## K1 S2 Sb1 (C2/c)
r2SCAN+rVV10 results
lowest optical vibration at Γ: 52 cm⁻¹
highest vibration at Γ, with the longitudinal shift: 346 cm⁻¹